At the r2SCAN level, MoZn6 in Fm-3m shows an absorption of a small sphere in water (400 to 700 nm) of 8.0 μm²/μm³ and an absorption of a small sphere in water (700 to 1350 nm) of 4.2 μm²/μm³.

At the r2SCAN+rVV10 level, monoclinic C20H28MgNa2O26 in C2/m, #12 shows a quadrupole coupling size (Mg) of 1.57 MHz and a highest NQR line (Mg) of 0.467 MHz.

At the r2SCAN level, orthorhombic Zr3GeP in Cmcm, #63 shows a reflectance (450 nm) of 45 %, a reflectance (550 nm) of 46 %, a reflectance (633 nm) of 52 % and a reflectance (650 nm) of 52 %.

According to r2SCAN, Hf3Zr3FeSn2 in P-62m has a plasma frequency of 3.08 eV, a rms Fermi velocity of 3.23 ×10⁵ m/s, a resistivity times mean free path of 17.7 ×10⁻¹⁶ Ω m², a lowest plasma frequency of 1.57 eV, a highest plasma frequency of 4.85 eV and a resistivity times mean free path along best axis of 7.44 ×10⁻¹⁶ Ω m².

According to HSE06, monoclinic AgFeSb6 in C2/m, #12 has a calculated band gap of 0.0 eV.

According to r2SCAN, monoclinic In5Co2La4 in P2/m, #10 has a formation energy of -0.4 eV/atom.

According to r2SCAN+rVV10, triclinic C3H7KN8O4 in P-1, #2 has an energy above hull of 278 meV/atom, a cohesive energy of 4.34 eV/atom and a density of 1.85 g/cm³.

At the r2SCAN level, Ca2Pt4CuAl3 in P-4m2 shows a permittivity at 633 nm (ε1) of -8.8 and a permittivity at 633 nm (ε2) of 17.

According to r2SCAN, orthorhombic ZnY2Ge3 in Pnma, #62 has an electrons per atom (filled shells, Y 4d) of 2.2, a band centre from the Fermi level (filled shells, Y 4d) of -2.82 eV, an electrons per atom (filled shells, Zn 3d) of 9.9, a band centre from the Fermi level (filled shells, Zn 3d) of -7.78 eV, an electrons per atom (filled shells, Ge 4s) of 1.4 and a band centre from the Fermi level (filled shells, Ge 4s) of -8.94 eV.

According to r2SCAN+rVV10, tetragonal Ca2Sr2Sb2O in I4/mmm, #139 has an energy above hull of 0.0 meV/atom, a cohesive energy of 4.32 eV/atom, a density of 4.46 g/cm³ and a formation energy with spin-orbit coupling of -1.924 eV/atom.

At the r2SCAN+rVV10 level, C28H34CuN4O6 in P-1 shows a field gradient Vzz (Cu) of -8.06 ×10²¹ V/m², a field gradient's asymmetry (Cu) of 0.43, a quadrupole coupling size (Cu) of 42.9 MHz and a highest NQR line (Cu) of 22.1 MHz.

At the r2SCAN level, Sc4RuSb in P21/m shows a largest spin moment within a sphere of 0.29 μB.

At the r2SCAN level, GdMo2Al4 in I4/mmm shows a mean Bader basin volume (Gd) of 17.5 Å³, a mean Bader basin volume (Mo) of 21.5 Å³ and a mean Bader basin volume (Al) of 15.2 Å³.

At the r2SCAN+U level, orthorhombic CrLiCl4 in Imma, #74 shows a nearest neighbours (Cr–Cl) of 2.33 Å and a nearest neighbours (Li–Cl) of 2.50 Å.

According to r2SCAN, monoclinic NiCoY3 in C2/m, #12 has a states at the Fermi level per eV per atom of its element (Y 4d) of 0.82, a states at the Fermi level per eV per atom of its element (Co 3d) of 0.44 and a states at the Fermi level per eV per atom of its element (Ni 3d) of 0.31.

At the r2SCAN level, monoclinic AuCs2F6 in C2/m, #12 shows a largest spin moment within a sphere of 0.39 μB.

At the r2SCAN level, BaSrCa2In2 in P-3m1 shows a site moments (Ba) of 0.13 μB, a site moments (Sr) of 0.09 μB, a site moments (Ca) of 0.07 μB and a site moments (In) of 0.16 μB.

At the r2SCAN with spin–orbit coupling level, triclinic CaBr4 in P-1, #2 shows a r2SCAN gap with the coupling of 2.06 eV.

At the r2SCAN level, cubic AlMo2Ti in F-43m, #216 shows a shear modulus of 45.5 GPa, a Young's modulus of 126 GPa, a Poisson ratio of 0.39, a density of 7.14 g/cm³, a hydrostatic bulk modulus of 193 GPa and a universal anisotropy index of 6.7.

According to r2SCAN+rVV10, Cs3YU2Te6 in C2/m has a nearest neighbours (Y–Te) of 3.12 Å, a nearest neighbours (U–Te) of 3.19 Å and a nearest neighbours (Cs–Te) of 3.77 Å.

At the r2SCAN level, VO in Pmmn shows a Neel temperature of 768 K, a mean field temperature of 1210 K, a Curie Weiss temperature of -1820 K, a magnon bandwidth of 277 meV and a fastest magnon speed of 75 km/s.

According to r2SCAN, Nb2Te3O11 in P21212 has a gap slope with pressure of -53.4 meV/GPa, a calculated gap slope with log volume of 3.01 eV, a calculated least direct gap slope with log volume of 3.01 eV and a hydrostatic bulk modulus of 56.5 GPa.

According to HSE06, monoclinic V2K4O5Se2 in C2/m, #12 has a calculated least direct gap of 2.40 eV and a calculated band gap with spin-orbit coupling of 2.23 eV.

According to r2SCAN+rVV10, triclinic PuLi2NaBr8 in P-1, #2 has a magnetic moment of 0.0 μB/atom.